Calculated properties

When an O atom (neighbours In at 2.06 Å (which has 5 O), In at 2.08 Å (6 O), In at 2.12 Å (6 O); 2.97 Å from the defect) at an O vacancy holding one H (charge -1; as H on metal; the missing O was bonded to 3 In and 1 Zn; nearest metals Zn at 1.6 Å, In at 2.1 Å, In at 2.2 Å, In at 3.6 Å and In at 3.7 Å) in amorphous In-Ga-Zn oxide (In:Ga:Zn = 4:1:1) is calculated with HSE06 on r2SCAN geometries (remark: such values missed their lab check; a learned potential made the glass; it may ionize in a larger cell; metals trap two of the electrons, and in HSE06 such forms are almost never as stable as charge +1; includes a lasting rearrangement of the glass), the electric quadrupole coupling constant C_Q of the O-17 nucleus is 4.09 MHz and the ηQ is 0.81. We ran harmonic transition-state theory on r2SCAN+rVV10//rev-vdW-DF2 on the reaction SiH3Cl* → SiH3* + Cl* on Si-terminated C54-TiSi2(111) precovered with 10.3 Cl per nm² (1.36 nm² cell) (remark: the same calculation in rev-vdW-DF2 missed its lab check on clean surfaces' barriers; the layer has a lower arrangement that the search missed; the barrier may be too high, as the path starts above the reactants' lowest state; the surface itself rearranges; counts from the reactant's rearranged layer; the top may be too high, as its layer is in a higher form than the reactant's; may include a further rebuilding of the surface) and found that its log10(reaction probability per collision from the gas) at 300 °C, site blocking by the layer ignored is -23.1. When a C atom (bonded to O and Cr, and to Ni of the surface; one of 2 alike) of intact adsorbed Cr(CO)6 on clean (110) surface of NiAl (coverage 1.08 per nm²) is calculated with r2SCAN+rVV10 (remark: at best metastable, as a reacted form is lower), the C-O bond distance is 1.24 Å, the C-Cr bond distance is 2.09 Å, the distance from adsorbate C to the bonded surface Ni atom is 1.82 Å and the height above the topmost non-hydrogen atom of the adsorbate-free surface is 1.6 Å. We ran rev-vdW-DF2//r2SCAN+rVV10 on an inhibitor layer of butanethiol (bound by BuSH + OH* → C4H9S* + H2O) on native copper oxide modeled as Cu2O(100) with 5.6 bridging OH nm⁻² (1.43 nm² cell) (remark: r2SCAN+rVV10 missed its lab check on layers' densities and losses) and found that its saturation packing density, limited by available sites or by a loss of over 0.5 eV in energy gain relative to the first molecule is 5.6 molecules per nm². We ran harmonic transition-state theory on r2SCAN+rVV10//rev-vdW-DF2 on the reaction CH2CHC* + O* → CHCHC* + OH* on the Co(0001) surface (remark: the same calculation in rev-vdW-DF2 missed its lab check on barriers; its magnetic state may differ from rev-vdW-DF2's) and found that its common logarithm of the rate constant of the forward reaction in s⁻¹ per site, at 200 °C and unit coverages is 1.4, its common logarithm of the rate constant of the forward reaction in s⁻¹ per site, at 300 °C and unit coverages is 3.5, its common logarithm of the rate constant of the forward reaction in s⁻¹ per site, at 400 °C and unit coverages is 4.9 and its log10(k_rev/s⁻¹) at 300 °C, per site at unit coverages is 4.9. When Ir(CH2CHCH2)(CH2CHCH) adsorbed on Ir(211) is calculated with r2SCAN+rVV10//rev-vdW-DF2 (remark: the same calculation in rev-vdW-DF2 missed its lab check), the formation energy, ΔE_form, using solid Ir, CH4 gas and H2 gas as references is 3.58 eV. When the reaction Si-O + HF → Si-F + H-O of one molecule with one Si-O bond in organosilicate glass (SiCOH) with CH2 as a quarter of its bridges (modelled as Si32C16O48H32) (at one 1.63 Å bond picked for a low transition state, with the attacked Si bonded to 3 O and 1 C, and the leaving O to 2 Si at an angle of 138° to the bond) is calculated with r2SCAN on r2SCAN+rVV10 geometries (remark: the same calculation in r2SCAN+rVV10 missed its lab check on reaction energies; the glass is a bond-switching model), the product-state energy with the free molecule plus empty glass as the zero of energy (negative = more stable) is -0.34 eV. When a free-standing Hf0.5Zr0.5O2 slab (parent phase: polar orthorhombic Pca21, orientation: (101), cation layers: 8) (polar axis c, Hf and Zr in alternate planes, with 1 × (O²⁻ added on the positive face and O²⁻ taken off on the negative face) per 37 Å² cell) is calculated with r2SCAN+rVV10 (remark: not checked against measurements), the energy of the uncleaved crystal above the bulk monoclinic phase (space group P21/c) is 38.7 meV per cation. When MoO2Cl2 adsorbed on a full inhibitor layer of bis(dimethylamino)dimethylsilane (bound by SiMe2(NMe2)2 → SiC4H12N* + C2H6N*; 1.3 per nm²), less one molecule per cell, on clean (110) facet of W (1.48 nm² cell) is calculated with transition-state theory on rev-vdW-DF2//r2SCAN+rVV10 (remark: not checked against measurements; with estimated vibrations), the activation energy for molecular desorption from the Arrhenius equation at 400 °C is 3.88 eV, the 250 °C rate constant for desorption as the intact molecule, as log10(k/s⁻¹) is -19.4, the 400 °C rate constant for desorption as the intact molecule, as log10(k/s⁻¹) is -11.0 and the 550 °C rate constant for desorption as the intact molecule, as log10(k/s⁻¹) is -5.8. We ran DFT-r2SCAN on Ru-Al divacancy in Ru2Al3 (space group I4/mmm) (remark: not checked against measurements; uses lower magnetic states in which it wasn't relaxed) and found that its binding energy of the complex (positive if bound) for Al vacancy and Ru vacancy is 0.80 eV. When an N atom (in C9H17HfN2; bonded to 2 C and Hf; accepting an H bond from O; one of 2 alike) of the adsorbed product of the step O-H* + HfCp(NMe2)3 → O-Hf(C5H5)(NMe2)2* + HNMe2 on SiO2(101) (α-cristobalite, single SiOH: 4.9 nm⁻²) (coverage 0.61 per nm²) is calculated with HSE06 ΔSCF on r2SCAN+rVV10 geometries (remark: its lab check passed, but had no case like this; the product may have lower forms), the N 1s core-electron binding energy (CEBE) from the adsorbate-free substrate's vacuum level on a scale anchored to one measured line is 403.58 eV. When the reaction 2 Ni(acac)2(g) + 8 Al(CH3)2Cl(g) → Ni2Al3(s) + 4 Al(acac)Cl2(g) + Al(CH3)3(g) + 13 CH3(g) (acac: acetylacetonate) is calculated with ωB97M-V with measured sublimation enthalpies and rev-vdW-DF2's formation energy of the solid (remark: this method missed its lab check), the heat of reaction at 298 K (ΔH) is 10.46 eV. We ran r2SCAN+rVV10 + spin-orbit coupling on Zr-site Re in free-standing 1T-ZrSe2 single layer (remark: such values missed their lab check) and found that its acceptor ionization energy (0/1-) is 0.69 eV, its trap depth Ec − Et (0/1-) is -0.01 eV, its (0/-1) charge transition level relative to the vacuum level is -5.14 eV, its trap level Et − Ev (1-/2-) is 1.01 eV, its trap depth Ec − Et (1-/2-) is -0.33 eV and its (-1/-2) charge transition level relative to the vacuum level is -4.82 eV. We ran transition-state theory on ωB97M-V//r2SCAN+rVV10 on trihydrido(trimethylamine)aluminium adsorbed on amorphous Si3N4 film surface with NH2 and NH site densities of 4.3 and 4.3 nm⁻², respectively (1.16 nm² cell) (remark: not checked against measurements; one patch of a glass that a learned potential made; the slab has a lower form) and found that its activation energy for molecular desorption from the Arrhenius equation at 250 °C is 1.05 eV, its 150 °C rate constant for desorption as the intact molecule, as log10(k/s⁻¹) is 5.0, its 250 °C rate constant for desorption as the intact molecule, as log10(k/s⁻¹) is 7.4, its 350 °C rate constant for desorption as the intact molecule, as log10(k/s⁻¹) is 9.1 and its 450 °C rate constant for desorption as the intact molecule, as log10(k/s⁻¹) is 10.2. When the reaction Ta(N(CH3)2)N* + H* → TaN* + HN(CH3)2* on N-terminated ε-TaN(10-11) is calculated with RPBE//rev-vdW-DF2 (remark: this method puts whole depositions too far uphill), the reaction energy E_rxn, non-interacting separate adsorbates is 1.10 eV. We ran B2GP-PLYP-D3(BJ)//ωB97X-D3(BJ) on the gas-phase DEA pathway of C2F3I with CFI⁻ as the ionic fragment and CF2 as the neutral fragment (parent molecule: trifluoroiodoethylene) (remark: not checked against measurements) and found that its thermodynamic threshold energy at 0 K is 2.21 eV.